First-principles data

HSE06 run on BeCdSe2 (Pmn21), (100) slab, 5.8 Å film finished: mean nearest-neighbour distance = 2.289 Å, vertical distance between the film's topmost and bottommost nuclei = 4.515 Å, shortest interatomic distance = 2.149 Å
CAM-B3LYP run on Hg2Zn8S2Te5Se3 (C2) finished: calculated electronic band gap = 4.37 eV
DD-PBE0 run on SnGe2N4 (I-42d) finished: calculated widest DOS gap near the Fermi level EF = 2.552 eV, calculated electronic gap between occupied and empty levels = 2.552 eV
PBEsol run on KAgRuCl6 (P312), neutral helium in an interstitial position (He_i), 27-atom cell finished: total spin magnetic moment of the cell = 6 Bohr magnetons, largest local magnetic moment (spin contribution) = 1.118 Bohr magnetons
PBEsol run on UPb2TeO8 (P21/c), neutral oxygen vacancy (VO) (site 3 of 4), 24-atom cell, from the pure elements finished: energy of formation = 4.09 eV
r2SCAN run on Ca5Al4 (C2/m), neutral Al vacancy (next to 2 Al), 36-atom cell, Al-rich finished: energy of formation = 0.98 eV
r2SCAN+rVV10 run on LaFeCoB2 (I-4m2) finished: density of states within about 0.2 eV of the Fermi energy = 0.377 states/eV per atom
PBEsol run on Sc10FeRu (P-1) finished: polycrystalline longitudinal elastic wave velocity vl = 5.327 km/s, vt (polycrystal) = 2.968 km/s, Debye temperature from elastic constants = 356.8 K
rev-vdW-DF2 run on NbW3S7Se (Cm), arsenic substitutional on sulfur (AsS) (site 4 of 7), 1 in 14 finished: density of states within about 0.4 eV of the Fermi energy = 0.308 states/eV per atom
HSE06 run on ScZr4Co5 (P4/mmm), (110) slab, 8.9 Å film finished: calculated electronic band gap = 0.00 eV
PBEsol+SOC run on Sr2AlNbO6 (Fm-3m), As substituting for O, 1 in 24 finished: total spin magnetic moment of the cell = 0.999 Bohr magnetons, largest local magnetic moment (spin contribution) = 0.304 Bohr magnetons, largest magnitude of the atomic orbital moment μL = 0.165 Bohr magnetons
PBEsol run on Sc2RhZn (Fm-3m), (110) surface, 9.2 Å film finished: γ_surf = 1.44 J/m²
r2SCAN run on NbVMo2Pt8 (Fmmm) finished: R(589 nm) = 59.61 %, n at 193 nm = 1.226, absorption index k at 193 nm = 2.227
r2SCAN run on Ag2ZnSiS4 (Pmn21), (110) surface, 10.0 Å film finished: CBM depth below vacuum = 3.39 eV
HSE06 run on Rh2NiInC (P4/mmm), neutral In vacancy, 30-atom cell, from the pure elements (remark: doubtful: it includes the strain energy of another functional's geometry) finished: energy of formation = 2.21 eV
AM05 run on Nb2Ni2GeSi (P4mm) finished: density of states within about 0.4 eV of the Fermi energy = 0.706 states/eV per atom
MS2 run on aluminum monoxycarbide (I-42d), nitrogen substitutional on oxygen (NO), 1 in 8 (remark: doubtful: it includes the strain energy of another functional's geometry) finished: energy of substitution = 4.05 eV
HSE06 run on CsHg2InSe4 (I222) finished: calculated electronic band gap = 2.46 eV
r2SCAN+rVV10+SOC run on Ag2CrBr6 (R-3), sheet, 1 layer finished: largest local magnetic moment (spin contribution) = 3.038 Bohr magnetons, largest magnitude of the atomic orbital moment μL = 0.013 Bohr magnetons
PBEsol run on Rb2TlBr3 (Immm) finished: vt (polycrystal) = 1.264 km/s, Debye temperature from elastic constants = 124.8 K
PET-MAD-S 1.6 (machine-learned potential) run on Ga2Al2PSb3 (Cm), (010) slab, 6.3 Å film finished: γ_surf = 0.65 J/m²
r2SCAN run on MgSc2Sn (P4/mmm), antimony substitutional on tin (SbSn), 1 in 8 finished: density of states within about 0.4 eV of the Fermi energy = 0.925 states/eV per atom
BEEF-vdW run on MoWRh4 (P-1) (remark: doubtful: it includes the strain energy of another functional's geometry) finished: MoRh2–WRh2 mixing energy (Cmcm endmembers as reference) = -0.179 meV atom⁻¹
MACE-MPA-0 (machine-learned potential) run on Co3Ni5 (Pmm2), neutral nickel vacancy (VNi) (site 2 of 5), 32-atom cell, Co-rich finished: energy of formation = 1.48 eV
HSE06 run on Cu3FeS4 (I-42m), bismuth substitutional on iron (BiFe), 1 in 4 finished: total spin magnetic moment of the cell = 8.994 Bohr magnetons, largest local magnetic moment (spin contribution) = 3.754 Bohr magnetons
r2SCAN-L run on BaAg2InSe4 (I-42m) finished: calculated electronic band gap = 0.00 eV
LDA run on Cd3Zn2S3Se2 (Imm2), (100) surface, 6.0 Å film finished: VBM depth below vacuum = 5.67 eV
PBEsol run on Ni4Si (I4/m), (110) slab, 11.5 Å film finished: γ_surf = 2.78 J/m²
HSE06 run on lanthanum diarsenide (P21/c), (001) slab, 15.2 Å film finished: calculated electronic band gap = 0.59 eV
r2SCAN run on Cs3Na3As2 (R-3m), neutral cesium vacancy (VCs) (13-fold site), 32-atom cell finished: average displacement of first-nearest-neighbor atoms away from the defect site = -0.253 Å, maximum displacement of a host atom from its unrelaxed position = 1.191 Å
r2SCAN+SOC run on Li2SrSnSe4 (I-42m), (100) slab, 7.0 Å film (remark: doubtful: it includes the strain energy of another functional's geometry) finished: γ_surf = 0.34 J/m²
PBEsol+DMFT run on Cu2CdGeS3Te (Cm), manganese substitutional on copper (MnCu), 1 in 8 finished: largest screened d-shell local moment in the paramagnetic phase = 4.740 Bohr magnetons, largest instantaneous d-shell moment m_inst = 4.769 Bohr magnetons